First-principles data

At the DFT-PBEsol level, monoclinic ordered KAl0.5Ga0.5S2 in C2 (lattice fixed to that of Rb2AlGaS4) shows a mean electron mass of 0.40 electron masses.
According to WC, cubic FeLiCs2Cl6 in Fm-3m (remark: not the ground state; doubtful) has a hole mass (harmonic mean over directions) of 1.140 m_e.
According to DFT (r2SCAN), tetragonal CoPdHf in I4mm has an elastic constant C12 of 136.3 GPa, an elastic constant C13 of 118.2 GPa, an elastic constant C33 of 254.1 GPa, an elastic constant C44 of 63.47 GPa, a largest spin moment on one atom of 1.607 μB and a Poisson's ratio (Hill average) of 0.324.
At the MACE-MPA-0 (machine-learned potential) level, monoclinic BiTl2O5 in C2/c shows a bulk modulus of 106 GPa.
According to hybrid DFT (HSE06), trigonal AlNiRu in P3m1 (lattice fixed to that of CoNiAl) has a density of states within about 0.2 eV of the Fermi level of 0.763 states/eV per atom.
At the DFT-PBEsol level, orthorhombic ZrCaO3 in Pnma (biaxially strained by +2.4% in the (010) plane, cell otherwise fixed) shows a mean in-plane stress, positive in tension of 8.613 GPa.
At the DD-r²SCANH level, C2I4O2Pt2 in C2/c (at 1 GPa) shows a calculated band gap of 2.88 eV.
At the PBEsol+DMFT level, cubic InPd2Mn in Fm-3m (biaxially strained by +3% in the (001) plane, cell otherwise fixed) shows a calculated band gap of 0.00 eV.